Simulation summary

## PtMoSe<sub>4</sub>, two-dimensional crystal
LDA+SOC results
density of states within about 0.2 eV of the Fermi level: 0.780 states/eV per atom